Computed values

With HSE06 ΔSCF on r2SCAN+rVV10 geometries, we obtain for a surface Y atom (bonded to 6 O, and to S of the adsorbate; 1.5 Å below the adsorbate-free surface's top heavy atom) beside reacted EtSH (split into C2H5S (on Y) and H (on O)) on hydroxylated bixbyite Y2O3(111), with 3.1 bridging OH per nm² (coverage 0.52 per nm²) (remark: its lab check passed, but had no case like this; its calibration, in a metal, may not carry over; other products may be lower; less sure for a transition metal in a compound) a core-level Y 3d5/2 binding energy (from the vacuum level of the adsorbate-free surface, calibrated to one measured line) of 160.67 eV.